formula & space group & method & closest P–O contact distance [angstrom] & closest Cr–O contact distance [angstrom] \\
\hline
CrP3O9 & C2/c & r2SCAN+U & 1.49 & 1.95 \\